Formula & Space group & System & Theory & Remark & Electron effective mass [electron masses] \\
\hline
strontium metaniobate & P$\bar{3}$1m, trigonal & -0.8% biaxial strain in the (0001) plane & r2SCAN meta-GGA & - & 1.58 \\
CsAs$_4$N$_3$O$_6$ & P6/mmm, hexagonal & - & rev-vdW-DF2 & - & 0.42 \\
PdTe$_2$Br$_6$ & P$\bar{1}$, triclinic & at 6 GPa & DFT-LDA & doubtful: the gap is so narrow that the bands may be inverted & 0.39 \\
MgLa2GeO6 & R-3 & -1% biaxial strain in the (0001) plane & TASK & - & 1.99 \\
C$_6$H$_{18}$B$_3$Cl$_6$N$_3$Pb$_3$ & R3c, rhombohedral & - & rVV10 & - & 0.98 \\
strontium pyroniobate & Cmc2$_1$, orthorhombic & -2.4% uniaxial strain along [001] & r2SCAN meta-GGA & - & 0.96 \\
ilmenite-type ZnSnO3 & R-3 & - & r2SCAN meta-GGA & - & 0.22 \\
α-tetrathiafulvalene (C$_6$H$_4$S$_4$) & P2$_1$/c, monoclinic & at 1.5 GPa & HSE06+D3(BJ) & doubtful & 1.16 \\